Calculated properties

[HSE06] NaBa2CoN2 (P42/mnm): calculated minimum direct band gap = 0.99 eV